Calculated properties

compound  symmetry  system  theory  remark  result
Au4LaMgZn2  R-3m  -  WC  -  electronic density of states near the Fermi level (within about 0.4 eV) 0.419 states/eV per atom
HfTi3C3N  R3m  Pb substituting for Ti (site 2 of 3), 8.33% Pb  DFT-r2SCAN  -  electronic density of states near the Fermi level (within about 0.4 eV) 0.225 states/eV per atom
famatinite-type AsCu3Se4  -  -  DFT-PBEsol  doubtful: the average over energy may be far from the value at the Fermi level itself, and can even change the other way  electronic density of states near the Fermi level (within about 0.4 eV) 0.393 states/eV per atom
B8 aluminum arsenide  -  zinc substitutional on aluminum (ZnAl), 1/18 substitution  DFT-PBEsol  -  electronic density of states near the Fermi level (within about 0.4 eV) 0.260 states/eV per atom
Cu2GaGeLa  P4/nmm  aluminum substitutional on gallium (AlGa), dopant: Al, 25%  r2SCAN+SOC  -  electronic density of states near the Fermi level (within about 0.4 eV) 0.385 states/eV per atom
MoRu3Ti4  P4/mmm  niobium substitutional on titanium (NbTi) (next to 8 Ru), 1/16 substitution  DFT-r2SCAN  -  electronic density of states near the Fermi level (within about 0.4 eV) 0.531 states/eV per atom
Hf2Ta2SSe7  P3m1  neutral Se vacancy (site 4 of 7), 36-atom cell  HISS  doubtful: the cell's symmetry or starting geometry may have kept it from a lower structure  electronic density of states near the Fermi level (within about 0.4 eV) 0.413 states/eV per atom
PdBiSe  P3m1  -  DFT-PBEsol  -  electronic density of states near the Fermi level (within about 0.4 eV) 0.442 states/eV per atom
La2Ag4ZnAl3  C222  -  DFT-PBEsol  -  electronic density of states near the Fermi level (within about 0.4 eV) 0.681 states/eV per atom
Cu4YZn2  I4/mmm  neutral missing copper atom (VCu), cell size N_atoms = 28  r2SCAN+rVV10  -  electronic density of states near the Fermi level (within about 0.4 eV) 0.410 states/eV per atom
Se4TiZr  P2/m  bismuth substitutional on selenium (BiSe) (next to 2 Ti and 1 Zr), dopant: Bi, 25%  HSE06+D3(BJ)  -  electronic density of states near the Fermi level (within about 0.4 eV) 0.384 states/eV per atom
HfZr2CN2  I4/mmm  Si substituting for C, 1 in 5  rMGGAC  -  electronic density of states near the Fermi level (within about 0.4 eV) 0.261 states/eV per atom
Nb4AlC3  P63/mmc  Li substituting for Nb (3-fold site), 12.5% Li  DFT-PBEsol  -  electronic density of states near the Fermi level (within about 0.4 eV) 0.312 states/eV per atom
SrZn3Ga  I4mm  Ge substituting for Ga, 1 in 5  GAM  -  electronic density of states near the Fermi level (within about 0.4 eV) 0.459 states/eV per atom
Hf2S3  R-3  neutral hydrogen interstitial defect (H(i)), cell size N_atoms = 30  DFT-r2SCAN  -  electronic density of states near the Fermi level (within about 0.4 eV) 0.335 states/eV per atom
TiMo3S5Se3  Cm  Sb substituting for Se (site 2 of 3), 1 in 6  DFT-HSE06  -  electronic density of states near the Fermi level (within about 0.4 eV) 0.357 states/eV per atom
Au12InMg3  P4/mmm  neutral gold self-interstitial (Au(i)), cell size N_atoms = 32  DFT-r2SCAN  -  electronic density of states near the Fermi level (within about 0.4 eV) 0.280 states/eV per atom
BaScP2O8  P-3m1  neutral P vacancy, 36-atom cell  DFT (LDA)  -  electronic density of states near the Fermi level (within about 0.4 eV) 0.511 states/eV per atom
Pd3Pt3Pb14  R3m  -  DFT-PBEsol  -  electronic density of states near the Fermi level (within about 0.4 eV) 0.495 states/eV per atom
CN2O2Yb2  P-3m1  silicon substitutional on carbon (SiC), 1/4 substitution  DFT-HSE06  -  electronic density of states near the Fermi level (within about 0.4 eV) 0.728 states/eV per atom
Ti2AlN  P63/mmc  -  HISS+SOC  -  electronic density of states near the Fermi level (within about 0.4 eV) 0.316 states/eV per atom
D022 NbPd3  I4/mmm  Mg substituting for Pd (site 2 of 2), 1 in 27  DFT-r2SCAN  -  electronic density of states near the Fermi level (within about 0.4 eV) 0.506 states/eV per atom
Au2Nb3  I4/mmm  chromium substitutional on niobium (CrNb) (next to 5 Au and 9 Nb), 1/15 substitution  DFT-HSE06  -  electronic density of states near the Fermi level (within about 0.4 eV) 0.480 states/eV per atom; spin polarization near E_F -7.65 %; total magnetic moment per cell 3.152 μB; largest local magnetic moment (spin contribution) 3.747 μB
GaPdU  P31m  neutral missing palladium atom (VPd) (next to 6 Ga and 3 U), cell size N_atoms = 27  DFT-r2SCAN  -  electronic density of states near the Fermi level (within about 0.4 eV) 1.069 states/eV per atom; spin polarization near E_F 50.02 %; total magnetic moment per cell 23.63 μB; largest local magnetic moment (spin contribution) 2.358 μB
C8NbSi2Ti4W  Pm  -  DFT-PBEsol  -  electronic density of states near the Fermi level (within about 0.4 eV) 0.336 states/eV per atom
Hf2Se4TaTe2  P3m1  neutral missing selenium atom (VSe) (site 3 of 4), cell size N_atoms = 36  HSE12s  -  electronic density of states near the Fermi level (within about 0.4 eV) 0.326 states/eV per atom
Cu3Sn  P63/mmc  Al substituting for Cu, 1 in 18  r2SCAN+SOC  -  electronic density of states near the Fermi level (within about 0.4 eV) 0.232 states/eV per atom
ScNi2Si  P63/mmc  -  DFT-PBEsol  -  electronic density of states near the Fermi level (within about 0.4 eV) 0.520 states/eV per atom
Ga4La2PdRh3  C222  -  DFT-PBEsol  -  electronic density of states near the Fermi level (within about 0.4 eV) 0.642 states/eV per atom
CNNbTa  P3m1  -  DFT (LDA)  -  electronic density of states near the Fermi level (within about 0.4 eV) 0.489 states/eV per atom
Au10MoRe  Imm2  -  DFT-PBEsol  -  electronic density of states near the Fermi level (within about 0.4 eV) 0.692 states/eV per atom; spin polarization near E_F 5.93 %; maximum zone-centre phonon frequency ω_max of the modelled cell 182.3 cm-1; largest local magnetic moment (spin contribution) 0.826 μB; mixing energy relative to MoAu5 and ReAu5 in the P-62m structure -0.890 meV/atom
Ir3Si  I4/mcm  lithium substitutional on silicon (LiSi), 1/8 substitution  DFT-PBEsol  -  electronic density of states near the Fermi level (within about 0.4 eV) 0.697 states/eV per atom